Simulation summary

Q: What does r2SCAN+rVV10 give for a Pca2_1 HfO2 (110) slab in vacuum (8 cation layers) (substitutions of 2 N for 3 O on both sides, 1 per 36 Å² cell on each, polar c-axis) (remark: not checked against measurements)?
A: The E_surf (mean of both faces, relative to the crystal and free NH3 and H2O at 0 K) is 4.13 J m⁻², the formation energy relative to bulk monoclinic P21/c and gas-phase NH3 and H2O at 0 K is 1221.4 meV per cation, the energy of the parent bulk crystal relative to the bulk monoclinic (P21/c) phase is 44.8 meV per cation, the total energy change from the clean film per replacement of 3 O by 2 N, with NH3 uptake and H2O release (exothermic if negative) is 4.691 eV, the magnitude of the vacuum-level offset between the two faces is 0.01 eV and the ionisation energy change ΔIE from the bare film (bulk band-edge reference, two-face average) is -0.13 eV.

Task: estimate the one-shot HSE06 on r2SCAN+rVV10 orbitals and geometries result for a slab model of the tetragonal ZrO2 (110) surface (P42/nmc, free-standing, 6 cation layers) (both surfaces with 1 × (2 F in place of one O) per 26 Å² cell each, indexed to a 3.6 Å × 3.6 Å × 5.2 Å cell) (remark: not checked against measurements; it may have no barrier to the lower form; only metastable).
Answer: E_surf (mean of both faces, relative to the crystal and free HF and H2O at 0 K) 0.27 J m⁻², formation energy relative to bulk monoclinic P21/c and gas-phase HF and H2O at 0 K 171.7 meV per cation, E_sub per substitution of 2 F for one O on the pristine slab, using HF and producing H2O (negative when energetically favoured) -2.497 eV and ionisation energy change ΔIE from the bare film (bulk band-edge reference, two-face average) 0.41 eV

Task: estimate the PBEsol in Quantum ESPRESSO on r2SCAN+rVV10 geometries result for a slab model of the tetragonal Hf0.5Zr0.5O2 (001) surface (P42/nmc, free-standing, 7 cation layers) (indexed with a = 3.6 Å, b = 3.6 Å, c = 5.2 Å, alternating Hf/Zr layers, no adsorbates) (remark: not checked against measurements).
Answer: E_surf (mean of both faces) 1.39 J m⁻²